First-principles data

1. Li2IrGa [#216], species: O2: r2SCAN energy given off on taking up O2 11.03 eV per molecule, mass that the first step takes up as O2 1.5 %
2. Th5AsS4 [#71], species: O2: r2SCAN energy given off on taking up O2 11.98 eV per molecule, mass that the first step takes up as O2 4.7 %
3. NbV3O8 [#38], species: O2: r2SCAN+U energy given off on taking up O2 3.49 eV per molecule, mass that the first step takes up as O2 4.3 %